Calculated properties

According to r2SCAN with HSE06 band edges, Ce on Al's site in α-Al2O3 (space group R-3c) (remark: not checked against measurements) has a highest stable charge of 1 e and a lowest stable charge of 0.00 e.
According to HSE06-D3(BJ)//r2SCAN+rVV10, the reaction O-H* + Zr(NMe2)4 → O-Zr(NMe2)3* + HNMe2 (Zr(NMe2)4 = tetrakis(dimethylamido)zirconium) at a full inhibitor layer of acetic acid (bound by AcOH + OH* → C2H3O2* + H2O; 3.4 per nm²) on amorphous SiO2 with 4.1 OH per nm² (1.45 nm² cell) (remark: not checked against measurements; one patch of a glass that a learned potential made; the slab has a lower form) has a reaction energy (from the separated reactants to the adsorbed products) of -1.11 eV and a reaction energy (from the separated reactants to the separated products) of -1.03 eV.
According to HSE06 on r2SCAN geometries, the coherent (111) twin boundary in cubic C1 Si1 (space group F$\bar{4}$3m) (a rotation twin, under 3% tensile strain along the plane's normal, counting the work against that constant stress) has a step in an electron's potential energy across the fault (going towards the cation face) of 0.094 eV.
At the B3LYP-D4/C-PCM level, the second transition state in the aqueous cleavage of the Si-F bond of Si(OSiH3)3-F (a cluster model of fluorinated SiO2) by water (helped by NH4⁺) (3 further explicit waters, etchant at 1 mol/L, associative path; at this point: H transfer) shows a Si-F distance (bond to the leaving group) of 1.738 Å and a magnitude of the imaginary frequency of 469 cm-1.
At the ωB97X-D3(BJ) level, the product adduct in the gas-phase ligand-exchange reaction of MoCl$_{4}$ with AlI$_{3}$ to give MoCl$_{3}$I and AlClI$_{2}$ (triplet) shows an entropy at 298 K and 1 bar relative to the separated reactants of -168.6 J/(mol K), a Cl-Al distance (additional bond between the two reactants) of 2.29 Å, a Cl-Al Mayer bond order (additional bond between the two reactants) of 0.61, a total Hirshfeld charge on the first reactant's atoms of 0.04 e and a net spin population on the first reactant's atoms of 1.91.
At the r2SCAN+rVV10 level, a freestanding MgO thin film with (100) surfaces and 9 cation layers derived from the Fm-3m rocksalt structure (bare) (remark: not checked against measurements) shows a mean bond length in cation layer 1 (counted from the surface, mean of both faces) of 2.091 Å, a mean bond length in cation layer 2 (counted from the surface, mean of both faces) of 2.097 Å, a mean bond length in cation layer 3 (counted from the surface, mean of both faces) of 2.093 Å, a mean bond length in cation layer 4 (counted from the surface, mean of both faces) of 2.093 Å and a mean bond length in cation layer 5 (counted from the surface, mean of both faces) of 2.093 Å.
At the transition-state theory on HSE06-D3(BJ)//r2SCAN+rVV10 level, the reaction [C2H5O]* + MoO2Cl2 → Cl* + [C2H5O]MoO2Cl at a full inhibitor layer of ethanol (bound by EtOH + OH* → C2H5O* + H2O; 4.1 per nm²), less one molecule per cell, on amorphous TiO$_{2}$ with 4.1 OH/nm² (1.46 nm² cell, gas at 10 Pa) (remark: not checked against measurements; in the adsorbed product the ligand only bridges to the surface; one patch of a glass that a learned potential made; with estimated vibrations) shows a Arrhenius activation energy of desorption of the gaseous product (400 °C) of 1.52 eV and a log10 of the rate constant of desorption of the gaseous product in s⁻¹ (400 °C) of 7.7.
At the rev-vdW-DF2 on r2SCAN+rVV10 geometries level, the reaction P-O + HCl → P-Cl + H-O of one molecule with one P-O bond in PSG with a cation fraction P/(P + Si) of 1/9 (model Si$_{32}$P$_{4}$O$_{74}$) (at one 1.6 Å bond picked for a low transition state, with the attacked P bonded to 4 O, and the leaving O to 2 P at an angle of 133° to the bond) (remark: barely checked against measurements; the glass is a bond-switching model; other bonds change too; probably about 0.2 eV too low, to judge by coupled cluster on molecules; the highest of 2 saddles; a higher saddle may lie on the way) shows a transition-state energy (relative to the free gas and the empty glass) of 1.21 eV and an activation barrier (from the molecule's lowest state beside the bond) of 1.38 eV.